First-principles data

Q: What does r2SCAN on r2SCAN+rVV10 geometries give for an O atom (in C9H21O3Ti; bonded to C and Ti, and to Hf of the surface) of the adsorbed product of the step O-H* + Ti(OiPr)4 → O-Ti(OiPr)3* + iPrOH on amorphous HfO$_{2}$ surface with OH at an areal density of 6.7 nm⁻² (at a coverage of 0.84/nm²) (remark: one small patch, and a learned potential made the glass; the product may have lower forms)?
A: The net Bader charge of the oxygen atom in the ground state is -1.22 e, the QTAIM charge of O in the presence of the core hole, including the hole's charge is -0.73 e and the increase in the adsorbate's Bader electron population with the core hole (an overestimate of the charge transfer) is 0.20.